r²SCAN gives CuNiSe3 in C2/m a mean Bader basin volume (Cu) of 13.1 Å³, a mean Bader basin volume (Ni) of 10.6 Å³ and a mean Bader basin volume (Se) of 23.2 Å³.